Calculated properties

rhodium thermal ALD on Rh(111), precursor Rh(CH2CHCH2)(CO)2, second reactant O2, third reactant CH3OH, doses: 10 Pa for 2 s then 100 Pa for 10 s then 100 Pa for 10 s, with 5 s purges by a mean-field microkinetic model on rev-vdW-DF2 (worse than guessing on published processes) (remark: this model missed its lab check; the model has no sink for the precursor's carbon, so any that stays limits growth; unlimited, CVD-like growth from an endless supply of gas, with solid C favoured) → net Rh atom uptake per ALD cycle at 300 °C 17 atoms/nm², net Rh atom uptake per ALD cycle at 400 °C 300 atoms/nm²